DFT results

Task: estimate the r2SCAN+rVV10 result for CsKSnBi (Pbcm).
Answer: magnetic moment per atom 0.0 μ_B/atom

Q: What does r²SCAN give for Ta2Fe3Ge (P6_3/mmc)?
A: The maximum on-site magnetic moment is 2.28 Bohr magnetons, the magnetic polarization J is 0.00 T, the magnitude of the spin polarisation of the Fermi-level density of states is 0.00 % and the magnetic energy difference ΔE = E_other − E_FM (lowest-energy other order) is -17 meV per magnetic atom.